crystal, case, method, remark, result
(100)-oriented Si slab with a 2×1 reconstruction and every dimer atom singly terminated by F, "one impact of a neutral 5 eV F atom, normal incidence, aimed 0.1 Å from the highest Si atom, on a line passing 0.59 Å from an F 1.5 Å above the top and 0.10 Å from an Si at the top, slab at 0 K, depths below the host's highest atom, negative above it", r2SCAN molecular dynamics, "one trajectory, not a mean", depth of the projectile (at 80.2 fs) -1.10 Å; depth of the projectile (at 101.6 fs) -0.52 Å; depth of the projectile (at 169.9 fs) -0.55 Å; depth of the projectile (at 264 fs) -1.76 Å; depth of the projectile (at 276.6 fs) -1.59 Å; depth of the projectile (at 349.1 fs) -1.59 Å
rearranged amorphous Si3N4 with NH2 and NH groups, "one impact of a neutral 25 eV Ne atom, 0° off-normal, 0 K slab, initial line of flight 1.12 Å from N (z = 4.2 Å) and 0.41 Å from Si (z = 5.2 Å), depth z positive into the slab from the outermost host atom", r2SCAN molecular dynamics, "one trajectory, not a mean; a learned potential made the glass", depth of the projectile (at 26.4 fs) 3.04 Å; depth of the projectile (at 31.5 fs) 3.66 Å; depth of the projectile (at 36.5 fs) 4.08 Å; depth of the projectile (at 46.9 fs) 4.22 Å; depth of the projectile (at 73.9 fs) 3.15 Å; depth of the projectile (at 115.9 fs) 1.48 Å
clean monoclinic HfO2(-111) surface, "one impact of a neutral 50 eV Kr atom, 0° off-normal, 0 K slab, initial line of flight 0.80 Å from O (z = 1.2 Å) and 1.59 Å from Hf (z = 1.2 Å), depth z positive into the slab from the outermost host atom", r2SCAN molecular dynamics, "one trajectory, not a mean", depth of the projectile (at 35.7 fs) 0.40 Å; depth of the projectile (at 42.8 fs) 0.81 Å; depth of the projectile (at 141.3 fs) 2.61 Å; depth of the projectile (at 263.6 fs) 1.36 Å; depth of the projectile (at 372.1 fs) -0.39 Å; depth of the projectile (at 492.1 fs) -2.93 Å